Q: What does r²SCAN give for TlPb₂Ta₃O₁₀ in P4/mmm?
A: The ρ is 9.27 g/cm^3, the energy above the convex hull of competing phases is 51 meV atom⁻¹ and the cohesive energy (E_coh) is 6.21 eV atom⁻¹.

Q: What does r²SCAN give for BaIn₂Te₄ in Cccm?
A: The ρ is 5.33 g/cm^3, the energy above the convex hull of competing phases is -56 meV atom⁻¹ and the cohesive energy (E_coh) is 3.26 eV atom⁻¹.

Q: What does r²SCAN give for K₈Hf₄Te₃F₁₈ in P6₃/m?
A: The ρ is 4.81 g/cm^3, the energy above the convex hull of competing phases is 61 meV atom⁻¹ and the cohesive energy (E_coh) is 4.86 eV atom⁻¹.

Task: estimate the GGA-PBE result for Rh₆Bi₂As₃ in P-6m2.
Answer: ρ 11.08 g/cm^3, energy above the convex hull of competing phases 90 meV atom⁻¹, cohesive energy (E_coh) 4.69 eV atom⁻¹ and N(E_F) 0.35 per eV per atom

Q: What does GGA-PBEsol give for LaRu₂GaGe in I4mm?
A: The ρ is 8.75 g/cm^3 and the N(E_F) is 0.42 per eV per atom.

Task: estimate the r²SCAN result for CaPaP₂ in I4₁/amd.
Answer: ρ 5.91 g/cm^3, cohesive energy (E_coh) 5.24 eV atom⁻¹ and N(E_F) 0.587 per eV per atom

Q: What does r²SCAN+rVV10 give for BaPb₂BrF₅ in P4/mmm?
A: The ρ is 7.23 g/cm^3, the energy above the convex hull of competing phases is 17 meV atom⁻¹ and the cohesive energy (E_coh) is 4.51 eV atom⁻¹.

Task: estimate the r²SCAN result for CsIF in I4/mmm.
Answer: ρ 4.47 g/cm^3, energy above the convex hull of competing phases 6 meV atom⁻¹ and cohesive energy (E_coh) 2.87 eV atom⁻¹

Q: What does r²SCAN give for LiMgPdSn in F-43m?
A: The ρ is 6.32 g/cm^3, the energy above the convex hull of competing phases is -35 meV atom⁻¹, the cohesive energy (E_coh) is 3.26 eV atom⁻¹ and the N(E_F) is 0.26 per eV per atom.

Task: estimate the r²SCAN+D4 result for 1T-platinum disulfide in P-3m1.
Answer: ρ 7.58 g/cm^3 and energy above the convex hull of competing phases -87 meV atom⁻¹
As measured, it has a density of 7.85 g/cm³ (hexagonal, 298 K).

Q: What does r²SCAN give for Sc2TeO6 in P-31m?
A: The ρ is 5.12 g/cm^3, the energy above the convex hull of competing phases is 139 meV atom⁻¹ and the cohesive energy (E_coh) is 5.60 eV atom⁻¹.

Task: estimate the r²SCAN result for rock-salt ZrC in Fm-3m.
Answer: ρ 6.56 g/cm^3, energy above the convex hull of competing phases -65 meV atom⁻¹, cohesive energy (E_coh) 7.65 eV atom⁻¹ and N(E_F) 0.13 per eV per atom
Experiment gives it a density of 6.56 g/cm³ (fcc) and a cohesive energy of 7.93 eV per atom (NaCl type).

Q: What does r²SCAN+D4 give for Hg3Al2S4 in C2/m?
A: The ρ is 6.07 g/cm^3.

Task: estimate the r²SCAN+D4 result for GaPBr₄Cl₄ in P-4m2.
Answer: ρ 3.12 g/cm^3 and energy above the convex hull of competing phases -1 meV atom⁻¹

Q: What does r²SCAN give for Ti₂B₂O in R-3m?
A: The ρ is 4.90 g/cm^3, the energy above the convex hull of competing phases is 71 meV atom⁻¹, the cohesive energy (E_coh) is 6.64 eV atom⁻¹ and the N(E_F) is 0.23 per eV per atom.

Task: estimate the r²SCAN result for tantalum oxide dichloride in C2/m.
Answer: ρ 5.27 g/cm^3, energy above the convex hull of competing phases 3 meV atom⁻¹ and cohesive energy (E_coh) 5.46 eV atom⁻¹

Task: estimate the r²SCAN+rVV10 result for NbMo2Si6 in Fmmm.
Answer: ρ 6.10 g/cm^3, energy above the convex hull of competing phases 51 meV atom⁻¹, cohesive energy (E_coh) 5.76 eV atom⁻¹ and N(E_F) 0.30 per eV per atom

Task: estimate the r²SCAN result for WFeP₂ in P6₃/mmc (without spin polarization).
Answer: ρ 9.57 g/cm^3

Q: What does DFT-LDA give for Na₂PdPt in Fm-3m?
A: The ρ is 8.92 g/cm^3 and the N(E_F) is 0.44 per eV per atom.

Task: estimate the GGA-PBEsol result for calcite-type AlBO3 in R-3c.
Answer: ρ 3.59 g/cm^3

Task: estimate the r²SCAN+rVV10 result for SrAl₂O(BO₃)₂ in R-3c.
Answer: ρ 2.75 g/cm^3, energy above the convex hull of competing phases 59 meV atom⁻¹ and cohesive energy (E_coh) 6.58 eV atom⁻¹

Q: What does r²SCAN give for K₂CuSb in Cmcm?
A: The ρ is 3.37 g/cm^3, the energy above the convex hull of competing phases is 15 meV atom⁻¹ and the cohesive energy (E_coh) is 2.45 eV atom⁻¹.

Task: estimate the DFT-LDA result for Nb₃AlB₅ in P-62m.
Answer: ρ 6.62 g/cm^3 and N(E_F) 0.37 per eV per atom

Task: estimate the r²SCAN+rVV10 result for PbPdTe in P2₁3.
Answer: ρ 9.92 g/cm^3, energy above the convex hull of competing phases 39 meV atom⁻¹, cohesive energy (E_coh) 3.74 eV atom⁻¹ and N(E_F) 0.30 per eV per atom